| compound | case | theory | remark | result |
|---|---|---|---|---|
| amorphous In-Ga-Zn oxide (In:Ga:Zn = 1:3:6) | O atom (bonded to 1 In and 3 Zn; 3.46 Å from the defect) at an O vacancy with one H 2.3 Å away (charge -1; as H on metal; the missing O was bonded to 1 Ga and 3 Zn; the metals nearest to the vacant site are Ga at 1.5 Å, Zn at 1.7 Å, Zn at 1.7 Å, Zn at 2.6 Å and In at 3.4 Å) | HSE06 on r2SCAN geometries | such values missed their lab check; a learned potential made the glass; metals trap two of the electrons, and in HSE06 such forms are almost never as stable as charge +1 | quadrupole coupling C_Q of ¹⁷O -2.14 MHz |
| bulk diffusion of C in fcc Ir | - | DFT-PBEsol | the same calculation in r2SCAN missed its lab check | activation energy including any defect formation 1.73 eV |